Calculated properties

NbAsO5 in P4/n, (100) surface, 16.5 Å film / optB86b-vdW / ionization potential (IP): 7.84 eV
KBiSeTe in R3m, (11-20) surface, 6.6 Å film / DFT-LDA / ionization potential (IP): 4.57 eV
Ta<sub>2</sub>W<sub>2</sub>MoS<sub>10</sub> in Cm, 2D sheet, 1 layer / r2SCAN+D3(BJ) / ionization potential (IP): 5.94 eV
CdHgTe<sub>2</sub> in P2<sub>1</sub>/c, 2D sheet, 2 layers / r2SCAN+D3(BJ) / ionization potential (IP): 5.54 eV